tetragonal Mg2SnSiAs4 [I-4], In atom occupying a Mg lattice site (site 2 of 2), 1/10 substitution by DFT-PBEsol -> substitution energy E_sub 1.40 eV
α-Ga2O3 [R-3c] by MACE-MPA-0 (machine-learned potential) -> formation energy per atom -1.99 eV per atom; vs experimental value: Ga2O3 (C2/m): formation enthalpy -1080 kJ/mol (298 K)
trigonal Ta4WC2N3 [P3m1], vanadium atom occupying a Ta lattice site (site 2 of 4), 1/16 substitution by PET-OMat-S (machine-learned potential) -> substitution energy E_sub 0.28 eV
orthorhombic WSnS3Se [Imm2] by MACE-MPA-0 (machine-learned potential) -> formation energy per atom -0.45 eV per atom
tetragonal Ti2TaRh3 [P4/mmm], (110) slab, 6.2 Å thick film by DFT-PBEsol -> work function Φ 4.33 eV
rhombohedral Ga4Al3Sb7 [R3], neutral Sb vacancy (next to 3 Al and 1 Ga), relative to the pure elements, supercell of 28 atoms by SCAN+rVV10 (remark: doubtful: it includes the strain energy of another functional's geometry) -> formation enthalpy 3.67 eV
Nb2Co [I4/mcm], (101) surface, 7.7 Å film by PET-OMat-S (machine-learned potential) -> surface energy γ 2.35 J/m^2
orthorhombic SrCa2As2P [Amm2] by DFT-HSE06 -> V/N 27.1 Å³/atom